Simulation summary

formula & case & functional & remark & infrared intensity (per cell, summed over both in-plane directions) [km/mol] \\
\hline
OH-terminated α-cristobalite SiO2(101) with 4.9 single Si-OH groups per nm² & band of the O-H stretch of hydrogen-bonded OH bonded to Hf and Si (one mode per cell) at the reacting site before the step O-HfCl3* + MeNH2 → O-HfCl2(NHMe)* + HCl (earlier: HfCl4 binds at O-H and loses Cl as HCl), cell covering 1.6 square nanometres & GGA-PBEsol & not checked against measurements; rough, from few k-points & 870 \\